Simulation summary

Compound & System & Theory & Remark & one-third of the trace of the ¹⁷O hyperfine tensor [MHz] & Smallest-magnitude ¹⁷O A-tensor principal component [MHz] & Principal ¹⁷O hyperfine coupling constant of intermediate magnitude [MHz] & Principal ¹⁷O HFCC (largest in magnitude) [MHz] \\
\hline
amorphous Ga-Zn mixed oxide with a molar Ga-to-Zn ratio of 5:1 & O atom (neighbours Ga at 1.80 Å (which has 3 O), Ga at 1.82 Å (4 O), Zn at 2.08 Å (5 O); 3.03 Å from the defect) at an O vacancy (charge +1; the missing O was bonded to 2 Ga and 1 Zn; nearest metals Ga at 1.9 Å, Ga at 1.9 Å, Zn at 2.6 Å, Ga at 3.1 Å and Ga at 3.3 Å) & r2SCAN & not checked against measurements; a learned potential made the glass; this form is never the stable one in HSE06 & -13.2 & -0.1 & -0.4 & -39.1 \\
amorphous indium gallium zinc oxide with an atomic ratio of In:Ga:Zn = 3:1:2 & O atom (neighbours Zn at 1.97 Å (which has 3 O), Zn at 1.99 Å (4 O), In at 2.18 Å (6 O), In at 2.26 Å (6 O); 3.05 Å from the defect) at an O vacancy (charge +1; the missing O was bonded to 3 In and 1 Zn; nearest metals Zn at 1.7 Å, In at 2.1 Å, In at 2.4 Å, In at 2.7 Å and In at 3.4 Å) & r2SCAN & not checked against measurements; a learned potential made the glass; it may ionize in a larger cell; this form is never the stable one in HSE06 & -55.6 & -46.5 & -46.8 & -73.3 \\
amorphous In-Zn mixed oxide with a molar In-to-Zn ratio of 1:5 & O atom (neighbours Zn at 1.88 Å (which has 3 O), Zn at 1.95 Å (4 O), Zn at 1.97 Å (4 O); 2.62 Å from the defect) at interstitial H (charge 0; as H on metal; nearest metals Zn at 1.7 Å, Zn at 1.7 Å, Zn at 2.4 Å, Zn at 2.5 Å and Zn at 2.9 Å) & LAK on r2SCAN geometries & a learned potential made the glass; the structure isn't a minimum in HSE06; this form is never the stable one in HSE06 & -19.8 & -4.6 & -4.7 & -50.1 \\
amorphous Ga-Zn mixed oxide with a molar Ga-to-Zn ratio of 1:5 & O atom (neighbours Zn at 1.98 Å (which has 5 O), Zn at 2.00 Å (4 O), Zn at 2.01 Å (4 O), Zn at 2.01 Å (4 O); 2.49 Å from the defect) at interstitial H (charge 0; as H on metal; nearest metals Zn at 1.8 Å, Zn at 1.8 Å, Zn at 2.7 Å, Zn at 2.9 Å and Zn at 2.9 Å) & HSE06 on r2SCAN geometries & a learned potential made the glass; this form is never the stable one in HSE06 & -24.9 & -2.1 & -2.2 & -70.5 \\
amorphous Ga-Zn mixed oxide with a molar Ga-to-Zn ratio of 1:1 & O atom (neighbours Ga at 1.90 Å (which has 3 O), Zn at 1.96 Å (4 O), Zn at 1.97 Å (4 O), Zn at 2.13 Å (3 O); 2.84 Å from the defect) at an O vacancy holding one H (charge 0; as H on metal; the missing O was bonded to 2 Ga and 2 Zn; nearest metals Ga at 1.6 Å, Ga at 1.7 Å, Zn at 2.1 Å, Zn at 2.4 Å and Zn at 2.9 Å) & HSE06 on r2SCAN geometries & not checked against measurements; a learned potential made the glass; this form is never the stable one in HSE06 & -111 & -96.0 & -97.0 & -140 \\
amorphous indium gallium zinc oxide with an atomic ratio of In:Ga:Zn = 1:1:2 & O atom (neighbours Ga at 1.82 Å (which has 3 O), Zn at 1.87 Å (4 O), Zn at 1.95 Å (4 O); 3.23 Å from the defect) at an O vacancy holding one H (charge 0; as H on metal; the missing O was bonded to 1 Ga and 3 Zn; nearest metals Zn at 1.8 Å, Ga at 1.8 Å, Zn at 2.9 Å, Zn at 3.4 Å and Zn at 3.4 Å) & HSE06 on r2SCAN geometries & not checked against measurements; a learned potential made the glass; this form is never the stable one in HSE06 & -45.3 & -27.7 & -28.3 & -79.8 \\
amorphous Ga-Zn mixed oxide with a molar Ga-to-Zn ratio of 2:1 & O atom (neighbours Ga at 1.80 Å (which has 3 O), Ga at 1.87 Å (4 O), Ga at 2.05 Å (5 O); 5.49 Å from the defect) at an O vacancy holding one H (charge 0; as H on metal; the missing O was bonded to 2 Ga and 1 Zn; nearest metals Zn at 1.6 Å, Ga at 1.9 Å, Ga at 2.2 Å, Zn at 3.3 Å and Zn at 3.6 Å) & HSE06 on r2SCAN geometries & not checked against measurements; a learned potential made the glass; this form is never the stable one in HSE06 & -36.5 & -24.4 & -24.8 & -60.4 \\
amorphous indium gallium zinc oxide with an atomic ratio of In:Ga:Zn = 1:4:1 & O atom (neighbours Ga at 1.87 Å (which has 3 O), Ga at 1.89 Å (4 O), In at 2.21 Å (5 O); 2.8 Å from the defect) at an O vacancy (charge +1; the missing O was bonded to 3 Ga; nearest metals Ga at 1.7 Å, Ga at 2.1 Å, Ga at 2.4 Å, Ga at 3.4 Å and In at 3.6 Å) & HSE06 on r2SCAN geometries & not checked against measurements; a learned potential made the glass; this form is never the stable one in HSE06 & -41.8 & -35.2 & -35.4 & -54.9 \\